Compound & Theory & Distance to the nearest Cu atom (at the easiest hop's saddle) [Å] & Height above the clean surface's outermost atom (at the easiest hop's saddle) [Å] & Bader charge (at the easiest hop's saddle) [e] & Magnitude of its Hirshfeld spin moment (at the easiest hop's saddle) [μB] \\
\hline
one adsorbed B atom on an Cu(111) substrate & r2SCAN+rVV10 & 1.88 & 1.11 & -0.05 & 0.00 \\